## trigonal SrIr₂O₆ (strontium iridium oxide) (space group P3̄1m, #162)
r²SCAN results
percent change in lattice parameter a per 1% change in volume: 0.13
linear strain along c (%) per 1% increase in volume: 0.74

## Na3GaB4O9 (space group P21/m), at 300 K
r²SCAN results
median phonon MFP for thermal transport: 27 nm
median phonon group velocity (heat-carrying modes): 3.2 km/s
median relaxation time of heat-carrying phonons: 7.3 ps

## cubic SnSiF₆ (space group Fm3̄m, #225), electrons
r2SCAN+SOC results
Seebeck coefficient (1e+18 cm⁻³ doping, 900 K): -727 μV/K
Seebeck coefficient (1e+19 cm⁻³ doping, 900 K): -528 μV/K
Seebeck coefficient (1e+20 cm⁻³ doping, 900 K): -332 μV/K
Seebeck coefficient (1e+21 cm⁻³ doping, 900 K): -145 μV/K

## monoclinic Sr₃Be₂O₅ (strontium beryllium oxide) (space group P2₁/c, #14), electrons
HSE06+SOC results
Seebeck coefficient (1e+18 cm⁻³ doping, 900 K): -532 μV/K
Seebeck coefficient (1e+19 cm⁻³ doping, 900 K): -336 μV/K
Seebeck coefficient (1e+20 cm⁻³ doping, 900 K): -155 μV/K